Computed values

DFT (r2SCAN) run on BiMoO4 (P-1) finished: net spin moment = 0.00 μB/atom
DFT (r2SCAN) run on LaNb7O12 (P21/c) finished: net spin moment = 0.00 μB/atom